Simulation summary

At the HISS level, C_Si near the 4H-SiC(1-100)/SiO2 interface (5.8 Å into the amorphous SiO2 from interface 1, at a site bonded to 4 O) (remark: one site in one model; includes a wider rearrangement of the stack; not converged with the cell's size; its depth differs with its charge; the same calculation in HSE06 missed its lab check) shows an effective correlation energy U (negative for negative-U behavior), charge state 0 of 3.75 eV.